| Formula | Case | Functional | Remark | Result |
|---|---|---|---|---|
| H-covered Si(001)-2×1 with rebonded SB steps | reaction SnCl4(g) + H* → SnCl3* + HCl(g) (exchange with a surface group; the two bonds swap partners) at a surface Si atom that is rebonded to a step, 4.73 nm² cell | RPBE//r²SCAN+rVV10 | not checked against measurements | energy of adsorption before reaction, with negative values for bound states 0.31 eV; reaction energy after desorption of the gaseous product, relative to the separated reactants 0.16 eV |
| hydroxylated α-cristobalite SiO2(101) (single silanols, 4.9 OH/nm²) | reaction O-AlMe2* + NH2 → O-AlMe(CH2)* + NH3 (hydrogen abstraction by a radical; following O-H* + AlMe3 → O-AlMe2* + CH4; the grafted Al is bonded to one O and one OH of the surface), in-plane supercell area of 1.63 nm² | RPBE//r²SCAN+rVV10 | not checked against measurements; no other adsorption site was searched | energy change on reactant adsorption (adsorbed minus separated) -0.18 eV |
| β-Si3N4(0001) (NH2: 6.0/nm², NH: 6.0/nm²) | reaction N-SiH2I* + NH2 → N-SiH2(NH2)* + I (ligand's substitution by a radical; following N-H* + SiH2I2 → N-SiH2I* + HI; the grafted Si is bonded to one NH of the surface), in-plane supercell area of 1.50 nm² | rev-vdW-DF2//r²SCAN+rVV10 | not checked against measurements | energy change on reactant adsorption (adsorbed minus separated) -0.12 eV; ΔE from infinitely separated reactants to infinitely separated products -0.98 eV; E(adsorbed products before desorption) − E(separated reactants) -1.51 eV; desorption energy of the gas-phase product 0.53 eV |
| bare Si(001)-2×1 surface with one Ge atom buried just below the reaction site | reaction SiH4(g) → SiH3* + H* (dissociative adsorption) at the two atoms of one dimer (bare Si and bare Si), A = 2.36 nm² per surface cell | rev-vdW-DF2//r²SCAN+rVV10 | not checked against measurements | energy of adsorption before reaction, with negative values for bound states -0.37 eV; energy of the product relative to the separated reactants -2.04 eV |